According to HSE06, NaBO2 [P21/c] has a theoretical Eg (direct) of 7.07 eV. According to r²SCAN+U+rVV10, orthorhombic WNiRbCl6 [Pmc21] has a volume per atom of 27.6 Å3/atom.